We ran r2SCAN + spin-orbit coupling + Boltzmann transport with a constant relaxation time on ZrPtAl in P-62c (geometry optimized at the r²SCAN level) (remark: the same calculation in r2SCAN missed its lab check on Hall coefficients for a constant mean free path; so anisotropic that a polycrystal's value can lie far from the mean) and found that its ordinary weak-field Hall coefficient at 295 K (negative if electron-like) (field along a) is -6.30 ×10⁻¹⁰ m³/C, its ordinary weak-field Hall coefficient at 295 K (negative if electron-like) (field along c) is 19.3 ×10⁻¹⁰ m³/C and its ordinary weak-field Hall coefficient at 295 K (negative if electron-like) (averaged over directions) is 2.22 ×10⁻¹⁰ m³/C.